Simulation summary

* Os3(CO)10ClH (solid), molecular solid, P-1, 2 f.u. per primitive cell: r2SCAN-D4//rev-vdW-DF2 (remark: the same calculation in rev-vdW-DF2 missed its lab check on differences between like compounds) static-lattice sublimation energy 105.3 kJ mol⁻¹, latent heat of sublimation at 298 K 100.7 kJ mol⁻¹, D4 vdW part of the vibrationless sublimation energy 72.7 kJ mol⁻¹
* diamond-cubic Ge in Fd-3m, cubic, point defect Sr_Ge, RTA at 300 K, 1×10²⁰ cm⁻³ defects in the -2 charge state, Sr displaced on relaxation into an interstitial–vacancy-like pair, without phonon–carrier scattering: r2SCAN + T-matrix and Boltzmann transport (remark: this method missed its lab check on dopants that give free carriers; rough, as an atom is too loosely held to be harmonic) cut-off frequency below which phonon modes account for 50% of the lattice heat conduction 1.1 THz, phonon mean-free-path threshold below which 50% of heat conduction occurs 190 nm
* sinoite (Si2N2O), C_N-P_Si pair, charge +1, C1 symmetry, atom: the defect's P, with 1 O, 2 N and 1 C as neighbours: r²SCAN highest local vibrational mode (LVM) frequency with only this atom allowed to move 675 cm⁻¹, ν̃_E (intermediate-stiffness axis, all other atoms fixed) 639 cm⁻¹, ν̃_E (softest axis, all other atoms fixed) 630 cm⁻¹
* SiH4* → SiH3* + H* on Nb-precovered, Si-terminated NbSi2(10-12) (16.9 Nb/nm²), 1.53 nm² surface supercell: RPBE//rev-vdW-DF2 (remark: not checked against measurements; the surface itself rearranges; the layer rearranges into a lower form than its reference; an adsorbed state may be short-lived; it may split as it lands; the layer is metastable) Δ_rE for separately adsorbed species -0.69 eV
* single Al adatom on 3% biaxially tensile-strained Pt(111): transition-state theory on RPBE with PBEsol's prefactor (remark: not checked against measurements) per-path rate constant for hopping in the lowest-barrier direction at 25 °C 3.3e+08 s⁻¹, per-path rate constant for hopping in the lowest-barrier direction at 100 °C 2.3e+09 s⁻¹, per-path rate constant for hopping in the lowest-barrier direction at 250 °C 2.2e+10 s⁻¹, per-path rate constant for hopping in the lowest-barrier direction at 400 °C 7.4e+10 s⁻¹
* the first intermediate in the aqueous cleavage of the Si-N bond of Si(NH2)(OH)2-N(SiH3)2 (a cluster model of silicon nitride) by HF2⁻ with NH4⁺, 3 further explicit waters, etchant at 1 mol/L, its parts already together, associative path; at this point: adduct: B3LYP-D4/C-PCM Si–N distance to the leaving group 1.754 Å, new Si–F bond length 1.732 Å, bond angle between the newly attached and departing groups 92 degrees
* Al0.25Ga0.75N coherently grown on (0001)-oriented GaN, Ga atom (bonded to 3 N at 1.93 to 1.94 Å; 2.0 Å from the defect's centre; 1.6 Å into the Al0.25Ga0.75N from the interface at the Ga face (0001) of GaN) at an N vacancy (charge +1; 1.0 Å into the Al0.25Ga0.75N from the interface at the Ga face (0001) of GaN) in a stack: PBEsol ΔSCF on HSE06 geometries (remark: atoms' shifts narrowly missed their lab check; one small model of the interface; the alloy is an ordered stand-in) XPS binding-energy shift of Ga 2p from the same atom's defect-free value 0.53 eV, initial-state Ga 2p binding energy shift relative to the same atom in the defect-free structure 0.92 eV, ΔE_B^final(Ga 2p), screening term only, vs. the same atom without the defect -0.39 eV
* Cl/α-cristobalite SiO2(101) at a coverage of 4.9 nm⁻², etch step (*O)3SiCl + HF(g) + H2O(g) → (*O)2SiClF + *OH + H2O(g) (HF breaking the Si-O back bond, with H2O as the proton's relay), 1.63 nm² supercell: HSE06-D3(BJ)//r2SCAN+rVV10 with a ωB97M-V cluster correction (remark: not checked against measurements; the product is barely a minimum) E(adsorbed products) − E(separated reactants) 0.27 eV
* amorphous InGaZnO_x (In/Ga/Zn molar ratio 2/3/1), O atom (bonded to 3 Ga; 1.86 Å from the defect) at an O vacancy holding two H (charge +2; as one H on metal and a hydroxyl; the missing O was bonded to 1 In and 2 Ga; nearest metals Ga at 1.9 Å, In at 1.9 Å, Ga at 3.1 Å, Ga at 3.2 Å and Ga at 3.6 Å): r²SCAN (remark: not checked against measurements; a learned potential made the glass; includes a lasting rearrangement of the glass; without the cell's charged background, about 0.2 eV higher per unit of positive charge; with the core hole its sign may differ) initial-state contribution to the O 1s binding energy shift from the average over O atoms in the defect-free film 0.13 eV, defect-induced initial-state shift in the O 1s binding energy of the same atom -0.33 eV
* amorphous InGaZnO_x (In/Ga/Zn molar ratio 1/2/1), O atom (bonded to 3 In; 3.09 Å from the defect) at an O vacancy holding one H (charge +1; as H on metal; the missing O was bonded to 2 In, 1 Ga and 1 Zn; nearest metals Zn at 2.0 Å, In at 2.2 Å, In at 2.3 Å, Ga at 2.5 Å and In at 3.3 Å): r²SCAN (remark: not checked against measurements; a learned potential made the glass; without the cell's charged background, about 0.2 eV higher per unit of positive charge; with the core hole its sign may differ) initial-state contribution to the O 1s binding energy shift from the average over O atoms in the defect-free film -0.23 eV, defect-induced initial-state shift in the O 1s binding energy of the same atom 0.35 eV
* amorphous GaZnO_x (Ga/Zn = 5/1), Ga atom (with a share of the trapped electrons; neighbours O at 1.87, 1.87 and 1.94 Å; nearest metal Ga at 2.39 Å; 1.63 Å from the defect) at an O vacancy with one H 2.2 Å away (charge -1; as H on metal; the missing O was bonded to 2 Ga and 1 Zn; the metals nearest to the vacant site are Ga at 1.6 Å, Ga at 1.7 Å, Zn at 2.4 Å, Ga at 3.0 Å and Ga at 3.1 Å): LAK on r2SCAN geometries (remark: such values missed their lab check; a learned potential made the glass; metals trap two of the electrons) C_Q (e²qQ/h) of ⁷¹Ga -22.3 MHz, EFG tensor asymmetry 0.79
* PtAl2 in Fm-3m, free-standing 2.92 nm thick (110) film, 14 atomic layers, 300 K, current along [001]: r²SCAN (remark: not checked against measurements) Sharvin conductance per unit width with E_F shifted by -0.2 eV 27.8 G₀/nm, Sharvin conductance per unit width with E_F shifted by -0.1 eV 27.9 G₀/nm, Sharvin conductance per unit width with E_F shifted by +0.1 eV 25.2 G₀/nm, Sharvin conductance per unit width with E_F shifted by +0.2 eV 27.0 G₀/nm
* rutile TiO2 in P42/mnm, Tc on Ti's site, net spin 2 μB at charge +1 and 3 μB at charge 0: HISS + one-dimensional multiphonon theory with HSE06 coupling (remark: the carrier changes its orbital on the way; depends on the cell's size; the host also self-traps holes; from an extrapolated curve; depends on where the coupling is taken; such values missed their lab check badly, and real capture can be far faster) direct multiphonon hole capture cross-section at 300 K, charge state 0 1.2e-19 cm²
* cubic Sc2O3 in Ia-3, cubic, point defect Ru_i: G0W0 from r2SCAN + r2SCAN relaxation energies (remark: a lower state may be missing; less sure for a partly filled d or f shell; the host's gap may be too narrow; not converged with the cell's size; not checked against measurements) (2+/+) thermodynamic transition level above the valence band edge 4.12 eV, (+/0) thermodynamic transition level above the valence band edge 4.67 eV
* shorted MIM capacitor with Rh(110) electrodes and a tetragonal (P42/nmc) ZrO2(100) dielectric, 8 cation planes, film clamped to the polar phase's lattice, pseudocubic indices, fourfold axis in-plane along the polar phase's long axis, fcc Rh strained to the film, abrupt single-domain model: TASK on r2SCAN+rVV10 geometries (remark: not checked against measurements) magnitude of the out-of-plane electric field in the film 0.0 MV/cm
* wurtzite AlN in P63mc, hexagonal, point defect Zr_Al, charge -1, spin 1, about C3v symmetry, nucleus: N with 4 Al at 1.92 to 1.93 Å and 1 Zr at 2.66 Å, 2.66 Å from the atom with the most spin: HSE06 integrated p spin density inside the atomic PAW sphere 0.006 electrons
* gaseous As(CF3)2, name: bis(trifluoromethyl)arsenic: binary-encounter-Bethe (BEB) theory on G0W0 levels//ωB97X-D3(BJ) (remark: not checked against measurements) total electron-impact ionization cross section at 100 eV 13.1 Å², total electron-impact ionization cross section at 200 eV 11.8 Å², total electron-impact ionization cross section at 500 eV 7.66 Å², total electron-impact ionization cross section at 1000 eV 4.86 Å²
* diamond (C), Pt diffusing interstitially, path: the lowest for long-range travel, charge 0: GGA-PBEsol migration energy 4.58 eV
* Sn diffusion along the coincidence interface of Cu(111) with Ta-terminated trigonal Ta2N(0001), 13:9 coincidence cell, rotation angle 13.9°, Ta2N strained by -1.2% and -1.2%: GGA-PBEsol (remark: the same calculation in r2SCAN missed its lab check; an idealized interface) E_a along [-101], with any defect formation energy included 1.65 eV, E_a along [1-21], with any defect formation energy included 1.65 eV, minimum activation energy over directions, referenced to bulk diffusion -0.12 eV, Q_gb,min − Q_bulk + E_seg -0.47 eV
* gas-phase pre-insertion complex of AlH(CH3)2 and SiHCl leading to Al(SiH2Cl)(CH3)2, singlet spin state: r2SCAN-D4//ωB97X-D3(BJ) (remark: not checked against measurements) 298 K enthalpy referenced to the isolated reactants -123.8 kJ mol⁻¹
* amorphous InGaZnO_x (In/Ga/Zn molar ratio 4/1/1), O atom (bonded to 1 In, 1 Ga and 1 Zn; 3.32 Å from the defect) at an O vacancy holding one H (charge +1; as H on metal; the missing O was bonded to 2 In and 1 Ga; nearest metals Ga at 1.7 Å, In at 2.4 Å, In at 2.6 Å, In at 3.3 Å and In at 3.6 Å): r²SCAN (remark: not checked against measurements; a learned potential made the glass; without the cell's charged background, about 0.2 eV higher per unit of positive charge; with the core hole its sign may differ) initial-state contribution to the O 1s binding energy shift from the average over O atoms in the defect-free film -0.13 eV, defect-induced initial-state shift in the O 1s binding energy of the same atom 0.22 eV
* amorphous InZnO_x (In/Zn = 1/5), In atom (bonded to 4 O and 1 H; to 5 O without the defect; 2.34 Å from the defect) at an O vacancy holding two H (charge +2; as one H on metal and a hydroxyl; the missing O was bonded to 2 In and 2 Zn; nearest metals Zn at 1.8 Å, In at 2.4 Å, In at 2.4 Å, Zn at 2.8 Å and Zn at 3.6 Å): HSE06 on r2SCAN geometries (remark: such values missed their lab check, which had only other elements; a learned potential made the glass) ¹¹⁵In quadrupolar coupling constant C_Q -255 MHz
* HfO2 in Pca21, Al on Hf's site next to Ta on Hf's site, in its lowest form at each charge: r²SCAN (remark: the supercell may bias an open shell's anisotropy; not checked against measurements) dΔE_f/dε for (001) in-plane biaxial strain (positive in tension), q = +1, ε_F = 0 at the VBM 119 meV/%, formation energy change per unit tensile strain under [100] uniaxial stress, q = +1, E_F at the valence band maximum 6 meV/%
* zinc-blende InP in F-43m, cubic, S_P-H_i pair, charge 0, C3v symmetry, local vibrational mode: the highest of 4 found about its light atoms, mainly a stretch of In-H: HSE06 at r2SCAN's lattice (remark: the structure may be metastable in r2SCAN; rough, as the stretch pulls hard on its neighbours) harmonic mode frequency ω (64-site supercell, Brillouin zone sampled at one point) 1357 cm⁻¹